Simulation summary

formula & symmetry & case & functional & remark & result \\
\hline
a-Al2O3 with F coverage of 7.2 nm⁻² & - & C atom (bonded to H, 2 C and Mg; C-C 1.40 to 1.43 Å, C-Mg 2.42 Å) of intact adsorbed MgCp2, adsorbate coverage of 0.90 per nm² & r2SCAN ΔSCF on r2SCAN+rVV10 geometries & its lab check passed, but had no case like this; one small patch, and a learned potential made the glass; the surface is metastable, as it has a lower form; partly dissociated, with a bond stretched by over 18%; a bond of the surface opens & E_B(C 1s) (adsorbate-free surface E_vac = 0, calibrated to one experimental line) 290.82 eV \\
4H-SiC & - & arsenic-chlorine pair (As_Si–Cl_C), 4H, Q = -1, total spin S = 1/2, h-site C and h-site Si, approximate C1 site symmetry & PBEsol on HSE06 geometries & - & combined contribution of all arsenic atoms to the net spin magnetisation 0.00 electrons; combined contribution of all carbon atoms to the net spin magnetisation 0.32 electrons; combined contribution of all chlorine atoms to the net spin magnetisation 0.02 electrons; combined contribution of all silicon atoms to the net spin magnetisation 0.67 electrons \\
TaAs & I4_1md & unsupported (001) film with a thickness of 4.1 nm, made, non-symmetric slab, 28 layers of atoms with tantalum topmost, at 300 K, current parallel to the less resistive <100> axis in the film plane & PBEsol on rescaled r2SCAN geometries & not checked against measurements; the relaxation wasn't fully converged & conductance per unit width in the ballistic limit (Fermi energy shifted by -0.2 eV) 15.5 G₀/nm; conductance per unit width in the ballistic limit (Fermi energy shifted by -0.1 eV) 14.0 G₀/nm; conductance per unit width in the ballistic limit (Fermi energy shifted by +0.1 eV) 7.41 G₀/nm; conductance per unit width in the ballistic limit (Fermi energy shifted by +0.2 eV) 7.34 G₀/nm \\
bare bixbyite Y2O3(111) & - & reaction Y* + 3 HCl(g) + N2H4(g) → Y vacancy holding 3 H + YCl3(N2H4)(g) at a top Y atom (originally bonded to 5 O), 1.94 nm² cell & HSE06-D3(BJ)//r2SCAN+rVV10 & not checked against measurements & energy of the overall reaction per atom removed -1.70 eV \\